Simulation summary

When hexagonal Th2PtP2 [P63/mmc, no. 194] is calculated with r2SCAN, the states at the Fermi level per eV per atom of its element (Th 6d) is 0.30, the states at the Fermi level per eV per atom of its element (Th 5f) is 0.12, the states at the Fermi level per eV per atom of its element (Pt 5d) is 0.047 and the states at the Fermi level per eV per atom of its element (P 3p) is 0.032.

When Ca2PdN [Cmcm] is calculated with r2SCAN, the states at the Fermi level per eV per atom of its element (Ca 3d) is 0.065, the states at the Fermi level per eV per atom of its element (Pd 4d) is 0.24 and the states at the Fermi level per eV per atom of its element (N 2p) is 0.094.

When rhombohedral Sc3HfCu4 [R-3m, no. 166] is calculated with r2SCAN, the states at the Fermi level per eV per atom of its element (Sc 3d) is 0.76, the states at the Fermi level per eV per atom of its element (Hf 5d) is 1.19 and the states at the Fermi level per eV per atom of its element (Cu 3d) is 0.12.

We ran r²SCAN+rVV10 on Ac4CoBr5 [Immm] and found that its states at the Fermi level per eV per atom of its element (Co 3d) is 0.24, its states at the Fermi level per eV per atom of its element (Ac 6d) is 0.44, its states at the Fermi level per eV per atom of its element (Ac 5f) is 0.037 and its states at the Fermi level per eV per atom of its element (Br 4p) is 0.035.